Calculated properties

amorphous oxide of In and Zn in the atomic ratio 1:3, Zn atom (with a share of the trapped electrons; neighbours O at 2.01, 2.05 and 2.05 Å; nearest metal Zn at 2.45 Å; 4.82 Å from the defect) at interstitial H (charge -1; as a hydroxyl; nearest metals Zn at 2.3 Å, Zn at 2.5 Å, Zn at 2.6 Å, In at 2.7 Å and Zn at 3.0 Å) | LAK ΔSCF on r²SCAN geometries (remark: not checked against measurements; a learned potential made the glass; it may ionize in a larger cell; metals trap two of the electrons, and in HSE06 such forms are almost never as stable as charge +1; without the cell's charged background, about 0.2 eV higher per unit of positive charge) | core-level Zn 2p binding-energy shift (relative to its element's mean in the defect-free film) -0.57 eV
amorphous-phase InGaZnO$_{4}$, Zn atom (neighbours O at 1.98, 2.03, 2.04 and 2.14 Å; H at 1.71 Å; nearest metal Ga at 2.84 Å; 1.71 Å from the defect) at interstitial H (charge -1; as H on metal; nearest metals Zn at 1.7 Å, Ga at 1.8 Å, Zn at 2.7 Å, Ga at 2.9 Å and Zn at 3.0 Å) | LAK ΔSCF on r²SCAN geometries (remark: not checked against measurements; a learned potential made the glass; usually not the lowest form at this charge; without the cell's charged background, about 0.2 eV higher per unit of positive charge) | core-level Zn 2p binding-energy shift (relative to its element's mean in the defect-free film) -0.15 eV
amorphous In-Ga-Zn oxide (In:Ga:Zn = 1:1:2), Zn atom (neighbours O at 1.88, 1.88 and 2.01 Å; nearest metal Zn at 2.91 Å; 1.94 Å from the defect) at an O vacancy (charge +2; the missing O was bonded to 1 Ga and 2 Zn; nearest metals Zn at 1.9 Å, Zn at 2.1 Å, Ga at 2.6 Å, Ga at 3.1 Å and Zn at 3.2 Å) | HSE06 ΔSCF on r²SCAN geometries (remark: not checked against measurements; a learned potential made the glass; without the cell's charged background, about 0.2 eV higher per unit of positive charge) | core-level Zn 2p binding-energy shift (relative to its element's mean in the defect-free film) 0.64 eV
amorphous phase of In-Ga-Zn-O with 1:3:2 cation stoichiometry, Zn atom (neighbours O at 1.90, 2.09, 2.11 and 2.43 Å; H at 1.67 Å; nearest metal In at 2.94 Å; 1.67 Å from the defect) at an O vacancy holding one H (charge -1; as H on metal; the missing O was bonded to 1 In and 2 Ga; nearest metals Ga at 1.5 Å, Ga at 1.7 Å, In at 2.7 Å, Zn at 3.1 Å and In at 3.5 Å) | HSE06 ΔSCF on r²SCAN geometries (remark: not checked against measurements; a learned potential made the glass; metals trap two of the electrons, and in HSE06 such forms are almost never as stable as charge +1; without the cell's charged background, about 0.2 eV higher per unit of positive charge) | core-level Zn 2p binding-energy shift (relative to its element's mean in the defect-free film) 0.10 eV
amorphous oxide of Ga and Zn in the atomic ratio 1:2, Zn atom (neighbours O at 2.00, 2.03 and 2.03 Å; H at 1.60 Å; nearest metal Zn at 2.79 Å; 1.6 Å from the defect) at interstitial H (charge -1; as H on metal; nearest metals Zn at 1.6 Å, Zn at 1.8 Å, Zn at 2.8 Å, Zn at 3.2 Å and Ga at 3.3 Å) | LAK ΔSCF on r²SCAN geometries (remark: not checked against measurements; a learned potential made the glass; usually not the lowest form at this charge; includes a lasting rearrangement of the glass; without the cell's charged background, about 0.2 eV higher per unit of positive charge) | core-level Zn 2p binding-energy shift (relative to its element's mean in the defect-free film) 0.51 eV
amorphous phase of In-Ga-Zn-O with 4:2:3 cation stoichiometry, Zn atom (with a share of the trapped electrons; neighbours O at 1.94, 2.07 and 2.08 Å; nearest metal In at 2.78 Å; 2.22 Å from the defect) at an O vacancy holding one H (charge -1; as H on metal; the missing O was bonded to 2 In and 2 Zn; nearest metals In at 2.1 Å, Zn at 2.2 Å, Zn at 2.3 Å, In at 2.4 Å and In at 2.8 Å) | HSE06 ΔSCF on r²SCAN geometries (remark: not checked against measurements; a learned potential made the glass; it may ionize in a larger cell; metals trap two of the electrons, and in HSE06 such forms are almost never as stable as charge +1; without the cell's charged background, about 0.2 eV higher per unit of positive charge) | core-level Zn 2p binding-energy shift (relative to its element's mean in the defect-free film) -0.43 eV